arsenic anhydride (P212121, orthorhombic) by r2SCAN meta-GGA => formation energy -1.2 eV per atom [experiment: formation enthalpy = -217.9 kcal/mol (291 K)]
Ga2Cu2Te3Se (C2, monoclinic), neutral Cu vacancy (V_Cu), Cu-rich limit by r2SCAN+rVV10 => formation energy 0.1 eV